First-principles data

When a neutral In-on-Yb antisite in YbCoIn5 [P4/mmm, #123] (28-atom supercell, referenced to the pure elements) is calculated with DFT-PBEsol, the defect formation energy is 2.9 eV.
When In replacing Cd (next to 4 S) in Pb3Cd3S4Se2 [Cm, #8] (1-in-9 replacement) is calculated with DFT-r2SCAN, the substitution energy is 0.7 eV.
We ran DFT-r2SCAN on SrCuSi3 [I4mm, #107] and found that its density of states within about 0.4 eV of the Fermi level is 0.208 states/eV per atom.
When Sn5GeSi6N16 [P1] is calculated with DFT-PBEsol, the transverse speed of sound in a polycrystal is 3.909 km/s and the elastic Debye temperature is 551.6 K.